Computed values

Within DFT-r2SCAN, tetragonal ordered VFe2Ge0.5Si0.5 [P4/mmm] is found to have an E_form of -0.25 eV per atom.